CdPd$_{7}$ [No. 225] by GFN1-xTB (tight binding) → lowest zone-centre optic mode frequency (negative when imaginary) 67.93 cm-1
EuNiSnGe2 [I4mm] by SevenNet-l3i5 (machine-learned potential) → lowest zone-centre optic mode frequency (negative when imaginary) 57.65 cm-1